Simulation summary

r2SCAN gives UCuAs2 [P4/nmm] a V/N of 19.0 Å3/atom. r2SCAN gives Rb4Zn3F10 [I4/mmm] a V/N of 15.0 Å3/atom.